Calculated properties

HSE06 hybrid DFT gives a (110) film of Pd5Sn (about 9 Å thick ({111} on the underlying cubic axes)) a work function of 4.93 eV.
DFT-LDA gives SrIrCoO6(11-20) surface (P312) (10.1-Å-thick slab) (remark: doubtful) a work function of 5.82 eV.
HSE06 hybrid DFT gives a (11-20)-oriented film of Ti2SnN (slab thickness of about 8 Å, indexed in the ordered cell, Sn atoms nearest the surface replaced with Pb) a work function of 3.49 eV.
HSE12s predicts that Fe2CoPd3(1 1 0) surface (P4/mmm) (7.5-Å-thick slab) has a work function of 4.23 eV.